Simulation summary

Formula	Symmetry	System	Theory	Remark	Substitutional energy [eV]
Hf2ZrNbS8	P-3m1	Sb substituting for S (site 1 of 4), 1 in 24	mBEEF	doubtful: it includes the strain energy of another functional's geometry	3.52
magnesiocoulsonite (V₂MgO₄)	-	substitutional Ru on the Mg site (Ru_Mg), 1-in-4 replacement	r²SCAN	not the ground state; doubtful: the cells may differ in a second way, such as a distortion that only some of them made, so their differences needn't come from the stated change	6.80
NbPd2Al	P4/mmm	Si substituting for Al, 1 in 8	GGA-PBEsol	-	0.69
hcp magnesium metal	P6₃/mmc, hexagonal	substitutional Pb (PbMg), 1-in-36 replacement	r2SCAN+D3(BJ)	doubtful: it includes the strain energy of another functional's geometry	-0.23
Co₄GaSe₈ (cobalt gallium selenide)	I4̄m2, tetragonal	substitutional Te on the Se site (TeSe) (4-fold site), 1-in-16 replacement	optPBE-vdW	doubtful: it includes the strain energy of another functional's geometry	0.51
WAlO₄ (tungsten aluminum oxide)	C2/m, monoclinic	substitutional Bi on the W site (BiW), 1-in-8 replacement	rev-vdW-DF2	doubtful: it includes the strain energy of another functional's geometry	5.25
zirconium disilicide	C2/c, monoclinic	substitutional W on the Zr site (WZr), 1-in-10 replacement	GGA-PBEsol	-	2.68
SrCaSi₄ (strontium calcium silicide)	I4̄m2, tetragonal	substitutional Zr on the Ca site (ZrCa), 1-in-5 replacement	GGA-PBEsol	-	0.56
ZrPS	C2/m, monoclinic	substitutional Te on the S site (TeS), 1-in-10 replacement	r²SCAN	-	2.14
PtAgCu₂ intermetallic	I4/mmm, tetragonal	substitutional Au on the Cu site (AuCu), 1-in-16 replacement	vdW-DF2	doubtful: it includes the strain energy of another functional's geometry	0.31
TaVCSi	P3̄m1, trigonal	substitutional N on the C site (N_C) (next to 6 V), 1-in-8 replacement	HSE	-	-0.55
Sn4Ge5Si7	P3m1	C substituting for Si (site 5 of 7), 1 in 21	GGA-PBEsol	doubtful	2.62
molybdenum mononitride	P6₃/mmc, hexagonal	substitutional Hf on the Mo site (HfMo) (site 1 of 2), 1-in-36 replacement	r2SCAN+SOC	doubtful	-2.31
chalcopyrite silver aluminium sulfide	I4̄2d, tetragonal	substitutional Na on the Ag site (NaAg), 1-in-10 replacement	r²SCAN	-	-1.90
L12 Cu₃Au	Pm3̄m, cubic	substitutional Hf on the Au site (HfAu), 1-in-8 replacement	HSE	-	0.57
Fe₆BGe₂	P6̄2m, hexagonal	substitutional Pb on the Ge site (PbGe), 1-in-6 replacement	r2SCAN+rVV10	doubtful: it includes the strain energy of another functional's geometry	2.44
zinc-blende indium(III) arsenide	F4̄3m, cubic	substitutional W on the In site (WIn), 1-in-16 replacement	GGA-PBEsol	-	3.25
Ge₃Si₂	Imm2, orthorhombic	substitutional Sn on the Si site (SnSi) (site 2 of 4), 1-in-20 replacement	LDA	doubtful: it includes the strain energy of another functional's geometry	0.24
ilmenite CdSnO3	R-3	Y substituting for Sn, 1 in 8	PET-OMat-S (machine-learned potential)	-	-3.21
PtPb₂ intermetallic	I4/mcm, tetragonal	substitutional Ag on the Pb site (AgPb), 1-in-16 replacement	r2SCAN+rVV10	-	0.34
Ti₃GeO₈	P4̄m2, tetragonal	substitutional Ta on the Ti site (TaTi) (site 1 of 2), 1-in-12 replacement	r2SCAN+D3(BJ)-ATM	-	1.00
ScNbC2	P63/mmc	W substituting for Sc, 1 in 8	GGA-PBEsol	-	0.45
InSiTe₃	P3̄1m, trigonal	substitutional Rh on the In site (RhIn), 1-in-6 replacement	PET-OMAD-S (machine-learned potential)	doubtful: it includes the strain energy of another functional's geometry	-0.15
Cu₂InGaO₄ (copper indium gallium oxide)	Imm2, orthorhombic	substitutional P on the O site (PO) (site 4 of 4), 1-in-16 replacement	GGA-PBEsol	-	4.82